## Ba2Ge2Se5 in Pnma
r2SCAN+rVV10 results
rms vibrational amplitude of Se in the a direction at 298 K: 0.117 Å
√⟨u_b²⟩ of Se at 298 K: 0.121 Å
root-mean-square displacement of selenium along the c axis at 298 K: 0.123 Å

## orthorhombic BaTm₂Se₄ (barium thulium selenide) in Pnma
r2SCAN+rVV10 results
rms vibrational amplitude of Se in the a direction at 298 K: 0.092 Å
√⟨u_b²⟩ of Se at 298 K: 0.086 Å
root-mean-square displacement of selenium along the c axis at 298 K: 0.093 Å

## monoclinic La₂AgS₄ (lanthanum silver sulfide) in P2₁/c
r²SCAN results
rms vibrational amplitude of Ag in the a direction at 298 K: 0.161 Å
√⟨u_b²⟩ of Ag at 298 K: 0.178 Å
root-mean-square displacement of silver along the c axis at 298 K: 0.132 Å
rms vibrational amplitude of La in the a direction at 298 K: 0.101 Å
√⟨u_b²⟩ of La at 298 K: 0.090 Å
root-mean-square displacement of lanthanum along the c axis at 298 K: 0.100 Å

## rhombohedral NiMoF₆ (nickel molybdenum fluoride) in R-3
r2SCAN+U results
root-mean-square displacement of nickel along the c axis at 298 K: 0.083 Å
√⟨u_⊥c²⟩ of Ni at 298 K: 0.090 Å
root-mean-square displacement of molybdenum along the c axis at 298 K: 0.077 Å
√⟨u_⊥c²⟩ of Mo at 298 K: 0.083 Å
root-mean-square displacement of fluorine along the c axis at 298 K: 0.121 Å
√⟨u_⊥c²⟩ of F at 298 K: 0.114 Å